Within DFT (r2SCAN), half-Heusler GePtTi in F-43m, No. 216 (uniaxially strained by +1.5% along [110], zero transverse strain) is found to have a calculated E_gap of 1.03 eV.
MnCo2Tl3 in P4/mmm was studied in MACE-MPA-0 (machine-learned potential), where its softest optical mode frequency at q = 0 (negative if unstable) equals 49.22 cm^-1.
H₂HfSe₂ in C2/m, No. 12 was studied in rev-vdW-DF2, where its heat of formation equals -0.79 eV/atom.
Ag2HgGeSeTe3 in Ama2 was studied in DFT (r2SCAN), where its ΔE relative to the Cm ordered structure (50% unlike pairs) equals 6.503 meV/atom.
Within hybrid DFT (HSE06), BPdPt in Fdd2, No. 43 is found to have a calculated E_gap of 0.00 eV.
Within DFT (PBEsol), AlAu₄Ga₃Zr₄ in P-43m, No. 215 (+2% axial strain in the [001] direction) is found to have a threshold energy for strong absorption (10 per micrometer) of 1.230 eV, a R at 589 nm of 54.09 %, a 589 nm refractive index of 5.186, an extinction coefficient at 589 nm of 2.631, a 193 nm refractive index of 1.527 and an extinction coefficient at 193 nm of 2.043.
Within DFT (r2SCAN), ScIrCoB2 in I-4m2 is found to have a density of states within about 0.2 eV of the Fermi energy of 0.413 states/eV per atom, a GH of 127.1 GPa, a VRH-averaged elastic modulus E of 316.2 GPa, an elastic tensor component C11 of 366.8 GPa, an elastic tensor component C12 of 167.5 GPa and an elastic tensor component C13 of 124.7 GPa.
SSe₇Sn₃Ti in P3m1, No. 156 (-0.75% equibiaxial strain in (0001)) was studied in PET-MAD-S 1.6+D3(BJ) (machine-learned potential), where its mean atomic volume equals 24.5 Å3/atom.
Within EV93, FeS₃U in Cmcm, No. 63 is found to have a net spin moment of 0.40 μB per atom.
Within SOGGA, Ru₅Si₄Zr in P4/mmm, No. 123 is found to have a heat of formation of -0.73 eV/atom.
Within r2SCAN+D3(BJ), C₁₀H₈BrN₃O₂ in P2₁/m, No. 11 (-1% equibiaxial strain in (001)) (remark: doubtful) is found to have a CBM effective mass of 8.08 m0.
In the lab, Cu2S4SiSr (trigonal) shows a band gap of 3.4 eV. Within GW (G₀W₀@r2SCAN), Cu₂S₄SiSr in I-42m, No. 121 is found to have a calculated E_gap of 2.25 eV.
CoCuO₄ in I4₁md, No. 109 (P = 16 GPa) was studied in DFT (PBEsol), where its change in cell volume equals -6.419 %.
Within DFT (PBEsol), Ag₄Pt₅Rh in P4/mmm, No. 123 is found to have a bulk modulus of 204 GPa.
S₆SeSn₄Te in R3m, No. 160 was studied in PET-OMat-S (machine-learned potential), where its elastic tensor component C44 equals 20.58 GPa, its νH equals 0.232, its isotropic aggregate VP equals 3.770 km s⁻¹, its polycrystalline transverse sound velocity equals 2.227 km s⁻¹ and its Debye characteristic temperature from elastic data equals 248.0 K.
CoGaRuZr in F-43m, No. 216 was studied in hybrid DFT (HSE06) (remark: doubtful), where its calculated E_gap equals 0.34 eV.